At the r2SCAN+rVV10 level, Ca6 N2 Te3 in R-3c, No. 167 shows a modulus of rigidity (G) of 35.4 GPa, an E of 86.4 GPa, a Poisson ratio of 0.22, a crystallographic density Dx of 4.00 g cm⁻³, a B of 51.6 GPa and a universal elastic anisotropy index of 0.25.
According to r2SCAN+rVV10, H2 Te2 Ti1 in C2/m, No. 12 has a density of states at the Fermi energy including spin-orbit interaction of 0.28 per eV per atom.
According to HSE, Hf5 O12 Rb4 in P-3m1, No. 164 has a theoretical bandgap of 5.22 eV.
According to r2SCAN+rVV10, B1 Cs1 K2 P2 in C2/c, No. 15 has an EFG tensor eigenvalue Vzz for P of -1.90 ×10²¹ V/m² and a quadrupole asymmetry parameter for phosphorus of 0.37.
According to r2SCAN+rVV10, La2 Sc1 Te4 Y1 in P2/m, No. 10 has a theoretical band gap including spin-orbit coupling of 0.00 eV.
At the r2SCAN+rVV10 level, Cl2 H1 Lu1 in P63/mmc, No. 194 shows a ΔE_hull of 0.0 meV per atom, an E_coh of 4.42 eV/atom and a crystallographic density Dx of 5.59 g cm⁻³.
According to r2SCAN+rVV10, Ba1 Ce1 Cl6 in C2/m, No. 12 has a hole eff. mass (9° from c) of 1.9 m0, a hole effective mass along the b axis of 2.1 m0 and a hole effective mass at 9 degrees from the direction perpendicular to the bc plane of 3.5 m0.
At the r²SCAN level, Mg3 Pt2 Zn4 in P-3m1, No. 164 shows an unscreened plasma frequency of 6.73 eV, a r.m.s. Fermi speed of 10.4 ×10⁵ m/s, a λ × ρ0 of 11.7 ×10⁻¹⁶ Ω m², a minimum plasma energy ħω_p of 5.55 eV, a largest principal plasma frequency of 7.24 eV and a ρ0λ along the best axis of 10.1 ×10⁻¹⁶ Ω m².
According to r2SCAN+U+rVV10, Br6 Mg2 Ni1 in C2/m, No. 12 has a ΔHf of -1.35 eV/atom.
At the r²SCAN level, B1 Eu1 Li1 O3 in C2/m, No. 12 shows a ΔHf of -2.77 eV/atom.
At the r²SCAN level, Cu2 Ge4 Sr3 in C2/m, No. 12 shows an elastic stiffness C11 of 95.8 GPa, an elastic stiffness C12 of 32.0 GPa, an elastic stiffness C13 of 36.8 GPa, an elastic stiffness C22 of 122 GPa, an elastic stiffness C23 of 36.5 GPa and an elastic stiffness C33 of 106 GPa.
According to r²SCAN, Ag1 Cd1 F6 Sr1 in C2, No. 5 has an effective mass of holes in the [10−1] direction of 4.6 m0.